Calculated properties

With hybrid DFT (HSE06), we obtain for KNaZnO2 in C2/c (remark: without LO-TO splitting) a highest Γ-point phonon frequency of 539 1/cm.

Calculations on TiGeO4 in I-4m2 (-2.4% (001) biaxial strain) with DFT-PBEsol (remark: without LO-TO splitting) yield a highest Γ-point phonon frequency of 806 1/cm.